formula & space group & method & remark & energy of mixing from Nb2Mn and Ta2Mn in the I4/mcm structure [meV/atom] \\
\hline
Mn1 Nb1 Ta1 & Ima2 & DFT-LDA & doubtful: it includes the strain energy of another functional's geometry & -33.13 \\